Calculated properties

Crystal & Symmetry & Method & Calculated optimally tuned hybrid-functional separation between the lowest direct gap and the fundamental gap [eV] \\
\hline
AgH$_{7}$C$_{5}$O$_{2}$ & P2$_{1}$/c, #14 & an optimally tuned hybrid (PBE-based, with a spin-orbit correction) & 0.08 \\
zinc-blende CdTe & F$\bar{4}$3m, #216 & an optimally tuned hybrid (PBE-based, with a spin-orbit correction) & 0.00 \\